## zinc-blende MgSe [F-43m, No. 216]
PBEsol results
average volume per atom: 26.1 Å^3/atom

## Al2GaIn2N5 [R3m, No. 160]
r²SCAN results
lowest ω_opt(Γ) (< 0 if imaginary): 61.40 1/cm
Tr(κL)/3 at 300 K: 62.46 W m⁻¹ K⁻¹
κph(300 K) perpendicular to the c axis: 79.00 W m⁻¹ K⁻¹
mean κ_lat of the monoisotopic crystal at T = 300 K: 64.38 W m⁻¹ K⁻¹